When hexagonal BN (biaxial ε_∥ = -1%, (0001) plane) is calculated with rev-vdW-DF2, the energy relative to the unstrained cell is 6.389 meV/atom and the mean in-plane stress, positive in tension is -11.38 GPa.
When GeBi4Te7 [P-3m1] (uniaxially strained by +3.6% along [11-20]) is calculated with GFN1-xTB (tight binding), the energy relative to the unstrained cell is 3.982 meV/atom and the uniaxial stress, positive in tension is 1.252 GPa.
When ordered In0.25Ga0.75N [Cm] ((100)-plane biaxial strain: +3%, cell clamped out of plane) is calculated with LDA, the energy relative to the unstrained cell is 26.68 meV/atom and the mean in-plane stress, positive in tension is 11.57 GPa.
When the cobalt nickel silicide Co3NiSi8 [Cmmm] ((001)-plane biaxial strain: +1.6%, cell clamped out of plane) is calculated with PET-MAD-S 1.6 (machine-learned potential), the energy relative to the unstrained cell is 7.219 meV/atom and the mean in-plane stress, positive in tension is 5.569 GPa.
When SiGe [P3m1] (-0.75% uniaxial strain along [0001]) is calculated with GFN1-xTB (tight binding), the energy relative to the unstrained cell is 0.544 meV/atom and the uniaxial stress, positive in tension is -1.020 GPa.
When ordered PbS0.75Se0.25 [R-3m] (-2.4% uniaxial deformation along [0001], cell otherwise fixed) is calculated with PBEsol, the energy relative to the unstrained cell is 4.103 meV/atom and the uniaxial stress, positive in tension is -2.034 GPa.
When wurtzite CuCl [P63mc] (+1.6% uniaxial strain along [1-100], other dimensions held) is calculated with LDA (remark: doubtful: it includes the strain energy of another functional's geometry), the energy relative to the unstrained cell is 13.89 meV/atom.
When Sn4KP3O12 [R3c] (biaxial ε_∥ = -2.4%, (0001) plane) is calculated with SevenNet-l3i5 (machine-learned potential) (remark: doubtful: this method may have relaxed the cell to another structure than the given one), the energy relative to the unstrained cell is 2.067 meV/atom and the mean in-plane stress, positive in tension is -0.711 GPa.
We ran PET-MAD-S 1.6+D3(BJ) (machine-learned potential) on Cd2Hg2SeTe3 [R3m] (-0.75% biaxial strain in the (0001) plane) and found that its energy relative to the unstrained cell is 0.837 meV/atom and its mean in-plane stress, positive in tension is -0.547 GPa.
When GaIn3Se3S [P3m1] (biaxial ε_∥ = -2.4%, (0001) plane) is calculated with PET-OMat-S+D3(BJ) (machine-learned potential), the energy relative to the unstrained cell is 9.189 meV/atom and the mean in-plane stress, positive in tension is -2.351 GPa.
When ordered AlAs0.5Sb0.5 [R3m] (biaxial ε_∥ = +2%, (11-20) plane) is calculated with CHGNet 0.3.0 (machine-learned potential), the energy relative to the unstrained cell is 2.434 meV/atom and the mean in-plane stress, positive in tension is 0.783 GPa.
We ran PET-OMAD-S (machine-learned potential) on ordered Ga0.25Al0.75 [C2/m] (biaxial ε_∥ = +3%, (001) plane) and found that its energy relative to the unstrained cell is 8.420 meV/atom and its mean in-plane stress, positive in tension is 2.516 GPa.
When ordered Sn0.25Si0.75 [R3m] (uniaxially strained by +1.5% along [11-20]) is calculated with r2SCAN, the energy relative to the unstrained cell is 2.138 meV/atom and the uniaxial stress, positive in tension is 1.926 GPa.
We ran rigid-ion Morse (force field) on tetragonal TiBaO3 (biaxial ε_∥ = +1.6%, (100) plane) (remark: doubtful) and found that its energy relative to the unstrained cell is 4.054 meV/atom and its mean in-plane stress, positive in tension is 3.093 GPa.
When the strontium hafnium titanium oxide Sr2HfTiO6 [I4/m] ((001)-plane biaxial strain: -1.5%, cell clamped out of plane) is calculated with SevenNet-l3i5+D3(BJ) (machine-learned potential), the energy relative to the unstrained cell is 6.714 meV/atom and the mean in-plane stress, positive in tension is -5.711 GPa.
We ran Stillinger-Weber (force field) on an ultrathin sheet of WTeSe (both in-plane lattice constants changed by +1.5%) and found that its energy relative to the unstrained cell is 5.890 meV/atom and its mean in-plane stress, positive in tension is 1.805 N/m.
We ran PET-OMat-S (machine-learned potential) on the cobalt nickel silicide Co3Ni2Si10 [C2/m] ((001)-plane biaxial strain: -4.5%, cell clamped out of plane) and found that its energy relative to the unstrained cell is 69.73 meV/atom and its mean in-plane stress, positive in tension is -21.11 GPa.
When GaIn3N4 [Pm] (+1% biaxial strain in the (001) plane) is calculated with PBE, the energy relative to the unstrained cell is 2.010 meV/atom and the mean in-plane stress, positive in tension is 2.244 GPa.
We ran MACE-MPA-0 (machine-learned potential) on Mn6Fe3GeSi2 [P-3m1] (biaxial ε_∥ = -1.5%, (0001) plane) and found that its energy relative to the unstrained cell is 5.134 meV/atom and its mean in-plane stress, positive in tension is -4.938 GPa.
When the magnesium cobalt tin sulfide MgCo2Sn2S2 [C2/m] ((001)-plane biaxial strain: -4.5%, cell clamped out of plane) is calculated with PET-OMat-S (machine-learned potential), the energy relative to the unstrained cell is 37.08 meV/atom and the mean in-plane stress, positive in tension is -8.617 GPa.
We ran GFN1-xTB (tight binding) on SnSi3CGe3 [Cm] (uniaxially strained by +1% along [100]) and found that its energy relative to the unstrained cell is 0.694 meV/atom and its uniaxial stress, positive in tension is 1.103 GPa.
When an ultrathin sheet of tantalum selenide TaSe2 (uniaxially strained in-plane by +2%, normal to a shortest lattice vector) is calculated with PET-MAD-S 1.6 (machine-learned potential), the energy relative to the unstrained cell is 3.043 meV/atom and the uniaxial stress, positive in tension is 1.382 N/m.
When CdMgGeSiO6 [R3] (biaxial ε_∥ = +3%, (0001) plane) is calculated with PET-MAD-S 1.6 (machine-learned potential), the energy relative to the unstrained cell is 25.80 meV/atom and the mean in-plane stress, positive in tension is 13.25 GPa.
When GaAl6N7 [R3m] (-1.5% biaxial strain in the (0001) plane) is calculated with PET-OMAD-S+D3(BJ) (machine-learned potential), the energy relative to the unstrained cell is 7.201 meV/atom and the mean in-plane stress, positive in tension is -7.494 GPa.
We ran MACE-MPA-0 (machine-learned potential) on Sr2HfRuO6 [I4/m] (+2% biaxial strain in the (001) plane, other dimensions held) and found that its energy relative to the unstrained cell is 10.93 meV/atom and its mean in-plane stress, positive in tension is 6.379 GPa.
When cubic perovskite CaCsF3 (biaxial ε_∥ = -1%, (001) plane) is calculated with LDA, the energy relative to the unstrained cell is 1.659 meV/atom and the mean in-plane stress, positive in tension is -1.566 GPa.
When the magnesium cadmium mercury telluride Mg2CdHgTe4 [Cm] ((010)-plane biaxial strain: +2%, cell clamped out of plane) is calculated with PET-OMat-S (machine-learned potential), the energy relative to the unstrained cell is 6.563 meV/atom and the mean in-plane stress, positive in tension is 1.411 GPa.
When the tantalum lead selenide TaPbSe2 [P-6m2] (uniaxially strained by -3% along [11-20]) is calculated with LDA (remark: doubtful), the energy relative to the unstrained cell is 8.833 meV/atom.
When the magnesium oxide MgO (uniaxially strained by +3% along [111]) is calculated with PET-MAD-S 1.6 (machine-learned potential), the energy relative to the unstrained cell is 9.289 meV/atom and the uniaxial stress, positive in tension is 10.61 GPa.
We ran PET-OMat-S (machine-learned potential) on cuprite Cu2O (+2.25% [001]/[110] shear strain) and found that its energy relative to the unstrained cell is 0.031 meV/atom and its shear stress is 0.009 GPa.
We ran LDA on the thallium gallium telluride TlGaTe2 [I4/mcm] (uniaxially strained by -4.5% along [001]) and found that its energy relative to the unstrained cell is 12.30 meV/atom and its uniaxial stress, positive in tension is -3.031 GPa.
We ran PBEsol on Nb2CN [P3m1] (+3% biaxial strain in the (0001) plane) (remark: doubtful) and found that its energy relative to the unstrained cell is 2.567 meV/atom.